With OFR2, we obtain for InGaAl8As4P6 [Pm] a theoretical band gap of 1.50 eV.